cubic AlMoTi2 [Fm-3m], neutral Al-on-Mo antisite defect (Al_Mo), 32-atom host supercell, chemical potentials taken from the elemental phases | LDA (remark: doubtful: it includes the strain energy of another functional's geometry) | formation enthalpy -0.8 eV
WMoSi4 [Imma], (110) surface, 5.9 Å film | PBEsol | density of states within about 0.2 eV of the Fermi energy 0.455 states/eV per atom
rhombohedral BiSb (11-20) [R3m], t_film = 6.7 Å | WC | ionization potential (IP) 4.5 eV
tetragonal Sc4BaSi3 [P4/mmm], neutral Si vacancy (V_Si) (5-fold site), 32-site supercell | r2SCAN | average outward movement of the atoms coordinating the defect site 0.101 Å | maximum host-atom displacement Δr_max 0.189 Å
tetragonal Al2CuRu [P4/mmm] | r2SCAN | density of states within about 0.4 eV of the Fermi energy 0.356 states/eV per atom
B2 AlCo, neutral Co-on-Al antisite defect (Co_Al), 32-atom supercell, Al-rich conditions | PBEsol | formation enthalpy 3.3 eV
monoclinic RbCsTeSe4 [Cm], neutral Te-on-Se antisite defect (Te_Se) (site 2 of 2), 28-atom host supercell, chemical potentials taken from the elemental phases | r2SCAN | formation enthalpy 0.2 eV
orthorhombic Zn2BeF6 [C222] | r2SCAN | m_e* 0.70 m₀
orthorhombic Ta2O5 [Cmmm] | SevenNet-0+D3(BJ) (machine-learned potential) | E_form -2.9 eV per atom [experiment: Ta2O5 (phase not stated): formation enthalpy -486 kcal/mol (298 K)]
orthorhombic HfGeO4 [Cmmm], neutral Ge vacancy (V_Ge), 24-site supercell | vdW-DF-cx | cell spin magnetic moment 4 Bohr magnetons | maximum local spin moment 0.954 Bohr magnetons
rhombohedral NbTiC2 [R-3m] | PBE | density of states within about 0.2 eV of the Fermi energy 0.316 states/eV per atom | average v_F 6.150 10⁵ m/s
trigonal ordered Ge0.375Si0.625 [P3m1], Al-for-Ge substitution (Al_Ge) (site 3 of 3), 1 out of 12 | MACE-MPA-0 (machine-learned potential) | energy of substitution 0.4 eV